DFT results

Calculations on HgTe in P63/mmc (at 2 GPa) with r2SCAN (remark: doubtful: it relaxed to a cell whose proportions differ from the given one's by over 8%) yield an average DOS within approximately ±0.2 eV of the Fermi level of 0.484 states/eV per atom and an average Fermi velocity of 2.464 10⁵ m/s.
With rev-vdW-DF2, we obtain for Nb3B4 in Immm, no. 71 (+2.4% biaxial strain in the (010) plane, other dimensions held) an average DOS within approximately ±0.2 eV of the Fermi level of 0.308 states/eV per atom.
With HSE06, we obtain for Cu3CS4 in I-42m, no. 121 (+0.5% uniaxial strain along [001]) a calculated bandgap of 0.00 eV.
Calculations on Hf3Br2Cl4 in P3m1 (-2.25% biaxial strain in the (0001) plane) with LDA yield a calculated Eg (direct) of 1.326 eV.
With r2SCAN, we obtain for NbMg5O6 in C2/m, no. 12 a VRH Poisson's ratio of 0.336, a longitudinal wave speed cL in a polycrystal of 7.663 km/s, a transverse acoustic velocity vT in polycrystalline form of 3.806 km/s and a Debye temperature derived from elastic moduli of 595.5 K.
Calculations on B1 tantalum carbide (+1.6% biaxial strain in the (001) plane, other dimensions held) with r2SCAN yield an average DOS within approximately ±0.2 eV of the Fermi level of 0.307 states/eV per atom, an average Fermi velocity of 9.866 10⁵ m/s, a ΔE vs. the undeformed cell of 14.98 meV per atom and an avg. in-plane stress (+ = tension) of 13.05 GPa.
Calculations on BiAg3Se4 in I-42m, no. 121 with WC (remark: doubtful: it includes the strain energy of another functional's geometry) yield an enthalpy of formation of 0.07 eV per atom.
Calculations on CdNa4As2 in R-3m, no. 166 with r2SCAN yield a calculated bandgap of 0.85 eV.